{"formula": "O2 adsorbed on β-Si3N4(0001) with 6.0 Si-H and 6.0 NH per nm²", "case": "coverage 0.67 per nm², reacted: O2H (with H from the surface, on Si)", "xc": "r²SCAN+rVV10", "remark": "not checked against measurements; other products may be lower", "reaction energy for chemisorption from the gas, with reaction at the surface (negative = exothermic) [eV]": -2.46}